At the r2SCAN on r2SCAN+rVV10 geometries level, intact adsorbed benzotriazole on HfO2(-111) (monoclinic, clean surface) (at a coverage of 0.76/nm²) (remark: at best metastable, as a reacted form is lower) shows a shift of the vacuum level by the adsorbate (relative to the adsorbate-free surface) of -1.34 eV.